DFT results

4H-silicon carbide, Zn$_{\mathrm{i}}$ center, 4H, charge q = 0, n$_{def}$ = 1 × 10²⁰ cm⁻³, isotropic average | PBEsol (partly with r²SCAN force constants) + T-matrix and Boltzmann transport (remark: the same calculation in r2SCAN missed its lab check; from a small supercell, whose images affect the defect strongly) | lattice thermal conductivity at 300 K (free paths limited by boundaries to 20 nm): 23.6 W/(m K) | lattice thermal conductivity at 300 K (free paths limited by boundaries to 100 nm): 47.8 W/(m K) | lattice thermal conductivity at 300 K (free paths limited by boundaries to 1000 nm): 76.0 W/(m K)